r2SCAN predicts that In at the Σ5 (210)[001] symmetric tilt grain boundary in bcc Mo (substituting on the most compressed Mo site, one solute atom per 0.89 nm²) (remark: this method missed its lab check) has a segregation energy from a substitutional site in bulk Mo (negative if bound) of -0.12 eV.